DFT results

r²SCAN gives In2Ga2N3As(11-20) surface (#160) (thickness t = 7.1 Å) a surface formation energy of 0.83 J/m².

r2SCAN+SOC gives IrSn2 (Fm-3m) an electronic density of states near the Fermi level (within about 0.4 eV) of 0.395 states/eV per atom.

MS0 gives the (11-20) surface of GaBP2 (P3m1) (5.2 Å film) (remark: doubtful: it includes the strain energy of another functional's geometry) a surface formation energy of 0.71 J/m².

r²SCAN gives the point defect N_C⁰ in Nb2MoCN2 (#156) (24 atoms per supercell) an electronic density of states near the Fermi level (within about 0.4 eV) of 0.144 states/eV per atom.